Ga7P4AsSb2 (space group Cm), neutral Ga vacancy (site 2 of 7), 28-atom cell, from the pure elements; BLYP (remark: doubtful: it includes the strain energy of another functional's geometry); E_form: 2.85 eV
tetragonal Ag3Cu7 (space group P4mm); MACE-MPA-0 (machine-learned potential) (remark: without LO-TO splitting); highest-frequency Γ mode without LO–TO splitting: 224 cm-1